Crystal; Symmetry; Method; Theoretical smallest valence-to-conduction band gap at the same k-point [eV]
Cl6 Lu1 Sb1; C2; HSE06+D3; 4.526